First-principles data

HoBr2F (space group P63/mmc) was studied in HSE06+D3 (remark: 4f levels left out), where its computed band gap equals 4.95 eV. tetragonal La2O2Te (space group I4/mmm, tetragonal) was studied in DD-r²SCANH with spin-orbit coupling, where its computed band gap equals 3.11 eV. tetragonal Mo2Hf3N3 (space group I4/mmm, tetragonal) was studied in r2SCAN, where its computed band gap equals 0.00 eV. Within r²SCANh, tetragonal ordered Ba3Ge0.875Si0.125O5 (space group I-4m2, tetragonal) is found to have a computed band gap of 4.59 eV. Within r²SCAN+rVV10, rhombohedral BiYTe3 (space group R-3m, rhombohedral) is found to have a computed band gap of 1.22 eV. LaBiTe (space group P4/nmm) was studied in r2SCAN, where its computed band gap equals 0.00 eV. Na2MgGeO4 (space group Pc) was studied in DD-r²SCANH with spin-orbit coupling, where its computed band gap equals 7.48 eV. Within HSE06, Sn2P2S6 (space group R-3) is found to have a computed band gap of 2.09 eV.